First-principles data

Compound; Symmetry; Theory; Magnetization M [μB/atom]
PuPb2CaO6; P21/c; r²SCAN; 0.20
Zn2V8C3N3; P-3m1; r²SCAN; 0.00
C36 ScFe2; P63/mmc; r²SCAN; 1.12
Ca4Ba2N; I4/mmm; r²SCAN; 0.00
Al2Rh3Mn; P-3m1; r²SCAN; 0.76
NiSc2As; Amm2; r²SCAN; 0.00
Pt2CoFe5; I4/mmm; r²SCAN; 2.24
Pt6Mn5Sc; Cmmm; r²SCAN; 0.00
MnYO4; I41/amd; r2SCAN+U; 0.00
Ag2CoPdF6; P-1; r2SCAN+U; 0.00
NbMnSr2O6; I4/mmm; r2SCAN+U; 0.00
Mg3MnS4; P-43m; r²SCAN; 0.00